Simulation summary

When Co substituting for Zn in Zn3N2 (space group Ia-3) (1 in 24) is calculated with LDA, the total spin magnetic moment of the cell is 3.074 μ_B and the maximum local spin moment is 2.266 μ_B.
When La at the Ti position in dititanium carbide (space group Fd-3m) (substitution level 1/32) is calculated with r2SCAN, the average DOS within approximately ±0.4 eV of the Fermi level is 0.521 states/eV per atom.
We ran r2SCAN on a neutral N interstitial in Mo4Pt3Ag (space group Cmm2) (32-atom cell, from the pure elements) and found that its defect formation enthalpy ΔH_f is 0.14 eV.
When Cr at the Ni position (4-fold site) in trinickel tetrasulfide (space group I4₁/amd) (substitution level 1/12) is calculated with PBEsol, the substitution energy E_sub is 0.04 eV.
When Zn at the Co position in L12 CoPt₃ (substitution level 1/8) is calculated with HSE06 (remark: doubtful), the total spin magnetic moment of the cell is 22.75 μ_B.
We ran PBEsol on the (001) face of V₄Rh (space group C2/m) (film thickness 15.7 Å) and found that its γ_surf is 3.14 J/m2.
When HfRuSi (space group Pnma) is calculated with r²SCAN+D3(BJ)-ATM, the average DOS within approximately ±0.4 eV of the Fermi level is 0.366 states/eV per atom.
We ran HSE06 on a (100) film of Co3Ga (about 7 Å thick, with In for the outermost Ga) (remark: doubtful: the cells may be in different spin or electronic states, so their differences needn't come from the stated change) and found that its work function Φ is 4.22 eV.